Calculated properties

At the r²SCAN level, Na₆PoO₆ (space group #148) shows an energy separation between the two highest valence bands of 0.00 eV.
At the r2SCAN+rVV10 level, beta-Tl₂UO₂(TeO₃)₂ shows an energy separation between the two highest valence bands of 0.00 eV.
According to r2SCAN+rVV10, BaAlSbSe4 (space group P21/m) has an energy separation between the two highest valence bands of 0.10 eV.
According to r2SCAN+rVV10, C12H10N4O3 (space group P-1) has an energy separation between the two highest valence bands of 0.11 eV.
According to r2SCAN+rVV10, KErSnCl₆ (space group #149) has an energy separation between the two highest valence bands of 1.37 eV.
At the r²SCAN level, SrAg₂P₄O₁₂ (space group #125) shows an energy separation between the two highest valence bands of 0.06 eV.
At the r2SCAN+rVV10 level, Cs₂LiScBi₂ (space group #72) shows an energy separation between the two highest valence bands of 0.61 eV.
At the r2SCAN+rVV10 level, TmOCl (space group #166) shows an energy separation between the two highest valence bands of 0.28 eV.
At the r²SCAN level, LaMgB3O7 (space group Cmme) shows an energy separation between the two highest valence bands of 0.00 eV.
According to r²SCAN, YAuSe₂ (space group #40) has an energy separation between the two highest valence bands of 0.09 eV.
According to r²SCAN, zinc aluminum selenide (space group #82) has an energy separation between the two highest valence bands of 0.00 eV.
At the r2SCAN+rVV10 level, ZnSb₂H₄F₁₆ (space group #2) shows an energy separation between the two highest valence bands of 0.11 eV.
At the r²SCAN level, TiNb2O7 (space group P1) shows an energy separation between the two highest valence bands of 0.03 eV.
At the r2SCAN+rVV10 level, La₃AlTe₆ (space group #36) shows an energy separation between the two highest valence bands of 0.03 eV.
According to r2SCAN+rVV10, C₄H₈Cl₄N₃O₂P₃ (space group #9) has an energy separation between the two highest valence bands of 0.00 eV.
At the r²SCAN level, NaPF6·H2O (space group Pnna) shows an energy separation between the two highest valence bands of 0.00 eV.
At the r2SCAN+rVV10 level, Na₂AgSbCl₆ (space group #146) shows an energy separation between the two highest valence bands of 0.66 eV.
According to r2SCAN+rVV10, NpO3F2 (space group C2/m) has an energy separation between the two highest valence bands of 0.00 eV.
At the r²SCAN level, K₇CaY₂B₁₅O₃₀ (space group #155) shows an energy separation between the two highest valence bands of 0.02 eV.
At the r2SCAN+rVV10 level, KAgLaCl₅ (space group #15) shows an energy separation between the two highest valence bands of 0.00 eV.
At the r2SCAN+rVV10 level, BaCuSb (space group I41md) shows an energy separation between the two highest valence bands of 0.22 eV.
According to r²SCAN, Li2PbGeSe4 (space group I-42m) has an energy separation between the two highest valence bands of 0.23 eV.
According to r2SCAN+rVV10, C₁₆H₁₇NO₆ (space group #2) has an energy separation between the two highest valence bands of 0.00 eV.
At the r²SCAN level, TlAlP₂S₇ (space group #5) shows an energy separation between the two highest valence bands of 0.27 eV.
According to r2SCAN+rVV10, formicaite (calcium diformate) has an energy separation between the two highest valence bands of 0.00 eV.
At the r²SCAN level, RbNbSi₃O₉ (space group #188) shows an energy separation between the two highest valence bands of 0.03 eV.
At the r²SCAN level, Na₆BaO₄ (space group #137) shows an energy separation between the two highest valence bands of 0.00 eV.
At the r²SCAN level, Sr2BeZrS5 (space group Cmc21) shows an energy separation between the two highest valence bands of 0.00 eV.
According to r²SCAN, Ba₃Lu₂MoO₉ (space group #164) has an energy separation between the two highest valence bands of 0.00 eV.
At the r2SCAN+rVV10 level, zinc-blende magnesium telluride shows an energy separation between the two highest valence bands of 0.00 eV.
At the r2SCAN+rVV10 level, ordered W₀.₅Mo₀.₅Te₂ (space group #187) shows an energy separation between the two highest valence bands of 0.10 eV.
According to r2SCAN+rVV10, Cs5H3I2 (space group C2/m) has an energy separation between the two highest valence bands of 0.19 eV.